Calculated properties

Crystal; Space group; Case; Functional; Remark; Result
hexagonal Na₂Be₃S₄; #187; biaxially strained by -1.2% in the (0001) plane; PBE; doubtful; hole effective mass (harmonic mean over directions) 0.704 m_e
hexagonal WRuSi; #189; -; PBE; -; "ρ_calc 12.20 g/cm³; ⟨d_NN⟩ 2.450 Å; lattice parameter a 6.176 Å; c-axis length 3.867 Å; average distance from the W site to its 15 nearest neighbors 2.907 Å"